DFT results

formula, space group, system, method, remark, result
ZrO2, Pca21, Au on Zr's site, r2SCAN with HSE06 band edges, -, number of unpaired spins in charge state +1 0.00; number of unpaired spins in charge state 0 1; number of unpaired spins in charge state -1 0.00; number of unpaired spins in charge state -2 1; number of unpaired spins in charge state -3 0.00
rutile stannic oxide, "P42/mnm, no. 136", Li_Sn, DD-RSH-CAM, further charges may be stable, no-phonon line energy for hole trapping by the defect in charge state -2 2.93 eV; relaxation energy for hole capture in charge state -2 1.33 eV; mean phonon energy Eph for capture of a hole by the -2 charge state 54 meV; lower-bound estimate of the Huang–Rhys parameter S for hole trapping in charge state -2 24.4; classical energy barrier for hole capture by multiphonon emission at charge -2 0.49 eV; vertical emission energy for radiative hole capture by the -2 state 1.61 eV
Ag0.5Cu0.5AlTe2, "I-42d, no. 122", disordered solid solution, r2SCAN+rVV10, -, formation energy per atom -0.39 eV/atom
Ca1 Hf4 O12 Sr3, "Pm, no. 6", "Hf_Ca, in the growth limit that most favours this defect", r2SCAN with HSE06 band edges, -, E_form (EF at midgap) -1.74 eV
Ga3 Pd2 Y1, "P6/mmm, no. 191", "(10-10) surface plane, top layer Pd, then 2 Ga and, on the other side, top layer YGa, then Pd", r2SCAN, -, γ_avg 1.23 J m⁻²; isotropic part of the mean tensile surface stress 1.1 N/m
Be1 Se4 Zn3, "P-43m, no. 215", Se_Zn, r2SCAN with HSE06 band edges, further charges may be stable, number of unpaired spins in charge state +2 0.00; number of unpaired spins in charge state +1 1; number of unpaired spins in charge state 0 0.00; number of unpaired spins in charge state -2 0.00
Cr2 Ni1 Se4, "C2/m, no. 12", "(1 0 0) surface plane, top layer half a layer of Ni, then Se", r2SCAN, -, Δz of surface Ni (positive away from the slab center) -0.53 Å
Y2CoF8, C2/m, "(11-1) surface, ending in F over YF, F and F, from the bulk band edges", HSE06, -, IP 7.33 eV
Cr2 Fe1 Te4, "C2/m, no. 12", "(1 0 0) surface plane, top layer half a layer of Fe, then 2 Te", r2SCAN, -, local magnetic moment of the topmost Fe atoms 3.24 μB; local magnetic moment of the topmost Cr atoms 3.27 μB
K1 La1 Na1 Nb1 O5, "P4/nmm, no. 129", "V_La, in the growth limit that most favours this defect", r2SCAN with HSE06 band edges, -, formation energy in the +2 charge state with the Fermi level at the valence band maximum 3.97 eV; formation energy in the +1 charge state with the Fermi level at the valence band maximum 4.81 eV; formation energy in the 0 charge state with the Fermi level at the valence band maximum 5.77 eV; formation energy in the -2 charge state with the Fermi level at the valence band maximum 8.43 eV; formation energy in the -3 charge state with the Fermi level at the valence band maximum 10.46 eV
Ca2 Hf7 O16, "R-3, no. 148", V_Ca, r2SCAN with HSE06 band edges, -, emission FWHM at 300 K for electron capture in charge state -1 0.69 eV
diamond (carbon), -, V_C, HSE06, another spin is within 0.1 eV, net spin moment at charge 0 0 μB